Calculated properties

[detailed balance with unit sticking on rev-vdW-DF2] AlF adsorbed on W(110) (remark: this method missed its lab check on binding energies): log10 of the desorption rate constant in s⁻¹ at 200 °C = -11.8, log10 of the desorption rate constant in s⁻¹ at 300 °C = -7.1, log10 of the desorption rate constant in s⁻¹ at 400 °C = -3.8
[r²SCAN] amorphous-phase InGaZnO4, Ga atom (bonded to 4 O; 2.07 Å from the defect) at an O vacancy (charge +2; the missing O was bonded to 1 Ga and 3 Zn; nearest metals Zn at 2.1 Å, Zn at 2.1 Å, Ga at 2.1 Å, Zn at 2.3 Å and Ga at 3.1 Å) (remark: not checked against measurements; a learned potential made the glass; without the cell's charged background, about 0.2 eV higher per unit of positive charge; with the core hole its sign may differ): initial-state gallium 1s core-electron binding energy minus its mean value in the film without defects = -0.04 eV, initial-state gallium 1s core-electron binding energy minus that of the same atom without the defect = 0.12 eV
[r2SCAN ΔSCF on r2SCAN+rVV10 geometries] SiO2(101) (α-cristobalite, single SiOH: 4.9 nm⁻²), surface O atom (bonded to Si, and to Hf of the adsorbate; 0.3 Å below the adsorbate-free surface's top heavy atom) beside the adsorbed product of the step O-Hf(OMe)3* + H2O → O-Hf(OH)(OMe)2* + MeOH (earlier: Hf(OMe)4 monomer binds at O-H and loses OMe as MeOH), surface coverage 0.61 nm⁻² (remark: its lab check passed, but had no case like this; the product may have lower forms): O 1s XPS binding energy referred to the vacuum level of the surface before adsorption and calibrated to a single measured peak = 537.00 eV, O 1s CLS relative to the substrate component = -0.97 eV, initial-state contribution to the O 1s core-level shift relative to the substrate peak = -0.44 eV, final-state component of the O 1s CLS (referenced to the substrate line) = -0.53 eV
[ωB97M(2)//PBE0-D3(BJ)] gas-phase reaction C2H6 → C2H5 + H (remark: not checked against measurements): reaction enthalpy at 298 K = 424.7 kJ/mol
[r2SCAN on r2SCAN+rVV10 geometries] Ir(111), with a quarter layer of O in fcc hollows (2×2), S atom (bonded to H and C, and to Ir of the surface) of intact adsorbed EtSH, coverage 0.98 per nm²: Bader effective charge of sulfur in the ground state = 0.15 e, final-state Bader charge of S, including the core-hole charge = -0.06 e, gain in QTAIM electron population of the adsorbate due to the core hole (exaggerates the charge transfer) = 0.63
[r2SCAN+rVV10] CH2 adsorbed on the Ru(0001)(2×2)-O surface with O in hcp hollows at 1/4 ML, 0.99 intact molecules per nm²: net Bader charge of the adsorbate = -0.38 e, ΔΦ_ads = -0.20 eV, magnitude of the net Hirshfeld spin moment on the adsorbate = 0.00 Bohr magnetons
[HSE] monoclinic hafnium(IV) oxide, point defect Se_O, at the O site with 3 Hf neighbors (average distance 2.08 Å), spin moment 0 μB in the 0 charge state and 1 μB in the -1 charge state (remark: such values missed their lab check): Franck–Condon energy E_FC in final charge state 0, from the ground-state geometry of initial charge state -1 = 0.90 eV, Huang–Rhys factor in charge state 0, starting from the geometry of charge state -1 = 23, ħΩ (charge 0, 0/-1 configuration coordinate) = 31 meV, ħΩ (charge -1, 0/-1 configuration coordinate) = 27 meV
[rev-vdW-DF2 on r2SCAN+rVV10 geometries] a-SiBCN containing 8 at.% H (Si28B24N54C8H10 cell), reaction B-N + H2O → B-OH + H-N of one molecule with one B-N bond, a single typical 1.43 Å bond between the attacked B (bound to 3 N) and the leaving N (bound to 3 B, angles to the bond 111° and 123°) (remark: the same calculation in r2SCAN+rVV10 missed its lab check on reaction energies; the glass is a bond-switching model; this glass's gap and easiest reactions may be those of defects; the attacked bond doesn't fully break): reaction energy relative to the gas-phase molecule and the pristine glass (negative = exothermic) = 0.30 eV